Calculated properties

Compound & Space group & System & Method & Calculated electronic band gap [eV] \\
\hline
Ti$_2$B & R3m, No. 160 & - & HSE06 & 0.00 \\
CsBrF6 & R-3m & +2.25% biaxial strain in the (11-20) plane, other dimensions held & r2SCAN+D4 & 4.16 \\